Q: What does r2SCAN give for LaCoGa3 (I4mm, no. 107) (with the lattice vectors of LaCoSi3)?
A: The average DOS within approximately ±0.2 eV of the Fermi level is 0.702 states/eV per atom, the ħω_p (directional average) is 4.347 eV, the Drude plasma frequency for light polarized in the basal plane is 4.726 eV, the c-axis Drude plasma frequency is 3.468 eV, the orientation-averaged ρλ product is 11.07 10⁻¹⁶ Ω m² and the ρλ figure of merit for basal-plane transport is 9.208 10⁻¹⁶ Ω m².

Task: estimate the WC result for CaPtSiGe2 (I4mm, no. 107).
Answer: average DOS within approximately ±0.2 eV of the Fermi level 0.325 states/eV per atom

Q: What does LDA give for Ru7Pd (Im-3m)?
A: The average DOS within approximately ±0.2 eV of the Fermi level is 2.011 states/eV per atom.

Task: estimate the r2SCAN result for ZrNi2Si2 (I4/mmm, no. 139) (biaxially strained by +2.4% in the (001) plane).
Answer: average DOS within approximately ±0.2 eV of the Fermi level 0.497 states/eV per atom, energy difference ΔE with respect to the unstrained lattice 11.22 meV atom⁻¹ and direction-averaged in-plane stress σ_ip (positive for tension) 5.234 GPa

Task: estimate the vdW-DF3-opt2 result for InLa2 (I4/mmm).
Answer: average DOS within approximately ±0.2 eV of the Fermi level 1.322 states/eV per atom and average v_F 3.354 10⁵ m/s

Q: What does LDA give for PdZn3 (P63/mmc, no. 194)?
A: The average DOS within approximately ±0.2 eV of the Fermi level is 0.291 states/eV per atom.

Task: estimate the WC result for V3Al (Pm-3n, no. 223).
Answer: average DOS within approximately ±0.2 eV of the Fermi level 1.905 states/eV per atom and maximum local spin moment 0.000 Bohr magnetons

Task: estimate the r2SCAN result for TiGaSi (Cmcm, no. 63).
Answer: average DOS within approximately ±0.2 eV of the Fermi level 0.487 states/eV per atom

Q: What does r2SCAN give for Ag2AsS3 (Imm2, no. 44) (biaxially strained by -3% in the (100) plane) (remark: doubtful: the average over energy may be far from the value at the Fermi level itself, and can even change the other way)?
A: The average DOS within approximately ±0.2 eV of the Fermi level is 0.572 states/eV per atom.

Q: What does SCAN give for L12 NbRu3 (Pm-3m, no. 221) (-1% [001] uniaxial strain)?
A: The average DOS within approximately ±0.2 eV of the Fermi level is 1.000 states/eV per atom, the average v_F is 5.218 10⁵ m/s, the energy difference ΔE with respect to the unstrained lattice is 0.779 meV atom⁻¹ and the axial stress under uniaxial loading (tensile positive) is -2.531 GPa.

Q: What does SCAN give for SrRu2GeAs (I4mm, no. 107) (biaxially strained by +1% in the (001) plane)?
A: The average DOS within approximately ±0.2 eV of the Fermi level is 0.485 states/eV per atom.

Q: What does HSE03 give for ScTiIr (P-62m)?
A: The average DOS within approximately ±0.2 eV of the Fermi level is 0.924 states/eV per atom.

Task: estimate the OFR2 result for V4ReMo3 (Fmmm).
Answer: average DOS within approximately ±0.2 eV of the Fermi level 0.672 states/eV per atom

Q: What does PBEsol give for WMoPt4 (P4/mmm, no. 123) (+2.4% [001] uniaxial strain)?
A: The average DOS within approximately ±0.2 eV of the Fermi level is 0.669 states/eV per atom and the axial stress under uniaxial loading (tensile positive) is 7.580 GPa.

Q: What does OFR2 give for BaPt3P (P4mm, no. 99)?
A: The average DOS within approximately ±0.2 eV of the Fermi level is 0.607 states/eV per atom.

Task: estimate the r2SCAN result for NbW (Fd-3m, no. 227).
Answer: average DOS within approximately ±0.2 eV of the Fermi level 0.650 states/eV per atom and average v_F 7.293 10⁵ m/s

Task: estimate the LDA result for RhNi3Al4 (Im-3m, no. 229).
Answer: average DOS within approximately ±0.2 eV of the Fermi level 0.521 states/eV per atom

Task: estimate the LDA result for Hf6TeSe3 (Amm2, no. 38) (biaxially strained by +0.5% in the (001) plane).
Answer: average DOS within approximately ±0.2 eV of the Fermi level 0.389 states/eV per atom

Q: What does rev-vdW-DF2 give for Hf2WAg (P4/mmm, no. 123)?
A: The average DOS within approximately ±0.2 eV of the Fermi level is 0.795 states/eV per atom and the average v_F is 4.194 10⁵ m/s.

Q: What does PBEsol+SOC give for La2SnTe (R-3m, no. 166)?
A: The average DOS within approximately ±0.2 eV of the Fermi level is 0.301 states/eV per atom.

Task: estimate the PBEsol result for HfCuAl (Immm, no. 71).
Answer: average DOS within approximately ±0.2 eV of the Fermi level 0.701 states/eV per atom, ħω_p (directional average) 4.367 eV and orientation-averaged ρλ product 11.08 10⁻¹⁶ Ω m²

Q: What does WC give for Zn4GaSn (Pmmm, no. 47)?
A: The average DOS within approximately ±0.2 eV of the Fermi level is 0.330 states/eV per atom.

Task: estimate the r2SCAN+rVV10 result for nickel(II) telluride (R-3m, no. 166).
Answer: average DOS within approximately ±0.2 eV of the Fermi level 0.514 states/eV per atom and average v_F 6.355 10⁵ m/s

Task: estimate the PBEsol result for TaRh2Ni (P4/mmm, no. 123).
Answer: average DOS within approximately ±0.2 eV of the Fermi level 0.842 states/eV per atom, average v_F 2.737 10⁵ m/s, Voigt–Reuss–Hill shear modulus 136.3 GPa, VRH Young's modulus 350.9 GPa, C11 403.4 GPa and C12 196.3 GPa